According to DD-PBE0, oxygen vacancy in amorphous InGaZnO4 (cooling rate 270 K/ps) (N = 168 atoms, sample 3) (remark: a learned potential made the glass; not checked against measurements; corrected for the glass's own relaxation) has a migration energy for long-range transport measured from the global-minimum site, charge state +2 of 1.35 eV.